Simulation summary

Formula & Space group & System & Functional & Remark & Highest zone-center phonon frequency [cm⁻¹] \\
\hline
orthorhombic TiZr$_2$NbN$_4$ & Pmm2 & - & DFT-PBEsol & without LO-TO splitting & 670 \\
NiCu2In4 & R-3m & - & DFT-PBEsol & without LO-TO splitting & 244 \\
monoclinic Ta$_2$LuLaO$_8$ & C2 & - & r²SCAN+D3(BJ) & without LO-TO splitting & 819 \\
YAuGa & P63/mmc & - & DFT-r2SCAN & without LO-TO splitting & 201 \\
rhombohedral HgCd$_4$SSe$_4$ & R3m & biaxial ε$_∥$ = +1.6%, (0001) plane & DFT-PBEsol & without LO-TO splitting & 266 \\
rhombohedral SnCr$_2$MnO$_6$ & R3 & - & rigid-ion Morse (force field) & without LO-TO splitting & 788 \\
tetragonal Hg$_6$S$_3$Se$_2$Te & P$\bar{4}$m2 & - & DFT-PBEsol & without LO-TO splitting & 238 \\
rhombohedral InYS$_2$ & R3m & - & DFT-PBEsol & without LO-TO splitting & 265 \\
tetragonal CdCu$_2$I$_4$ & I$\bar{4}$2m & - & DFT (LDA) & without LO-TO splitting & 161 \\
YGaH6 & R-3m & - & DFT-PBEsol & without LO-TO splitting & 1493 \\
orthorhombic Mo$_2$TiVTe$_8$ & Pmm2 & - & rVV10 & without LO-TO splitting & 267 \\
monoclinic SbSeCl & C2/m & - & DFT (LDA) & without LO-TO splitting & 223 \\
monoclinic In$_2$SrI$_4$ & C2/m & under biaxial strain of -2.4% in the (010) plane, other dimensions fixed & r²SCAN+rVV10 & without LO-TO splitting & 142 \\
monoclinic SnSr$_4$GeO$_8$ & C2/m & - & rigid-ion Morse (force field) & without LO-TO splitting & 878 \\
orthorhombic Rh$_2$TiHfBa$_2$P$_4$ & C222 & - & PET-OMAD-S (machine-learned potential) & without LO-TO splitting & 381 \\
tetragonal Cu$_3$MoTi$_4$ & P4/mmm & - & DFT-PBEsol & without LO-TO splitting & 281 \\